Computed values

r²SCAN+rVV10 run on intermetallic RaPtBi in P-6m2 finished: mass per unit volume = 10.75 g cm⁻³, energy above the lowest-energy combination of other phases = -3 meV atom⁻¹, cohesive energy Ec = 4.22 eV atom⁻¹, electronic DOS g(EF) = 0.78 per eV per atom